Simulation summary

monoclinic Au4ZnAl (C2/c, monoclinic) / r²SCAN / small-sphere absorption in water over the 400–700 nm range: 14 μm²/μm³ / small-sphere absorption in water over the 700–1350 nm range: 2.9 μm²/μm³
orthorhombic La3CO2 (Fddd, orthorhombic) / r²SCAN / small-sphere absorption in water over the 400–700 nm range: 18 μm²/μm³ / small-sphere absorption in water over the 700–1350 nm range: 22 μm²/μm³
AgIn (P21/m) / r²SCAN / small-sphere absorption in water over the 400–700 nm range: 8.3 μm²/μm³ / small-sphere absorption in water over the 700–1350 nm range: 2.2 μm²/μm³
rhombohedral La4ON2 (R-3m, rhombohedral) / r²SCAN+rVV10 / small-sphere absorption in water over the 400–700 nm range: 26 μm²/μm³ / small-sphere absorption in water over the 700–1350 nm range: 12 μm²/μm³
CaCo2P2 (I4/mmm) / r²SCAN / small-sphere absorption in water over the 400–700 nm range: 20 μm²/μm³ / small-sphere absorption in water over the 700–1350 nm range: 8.2 μm²/μm³
Pd3Cd2In (Cmmm) / r²SCAN / small-sphere absorption in water over the 400–700 nm range: 37 μm²/μm³ / small-sphere absorption in water over the 700–1350 nm range: 2.0 μm²/μm³
tetragonal ScFePt2 (P4/mmm, tetragonal) / r²SCAN / small-sphere absorption in water over the 400–700 nm range: 11 μm²/μm³ / small-sphere absorption in water over the 700–1350 nm range: 5.6 μm²/μm³
tetragonal Ta5VSb2 (P-4m2, tetragonal) / r²SCAN / small-sphere absorption in water over the 400–700 nm range: 10 μm²/μm³ / small-sphere absorption in water over the 700–1350 nm range: 3.8 μm²/μm³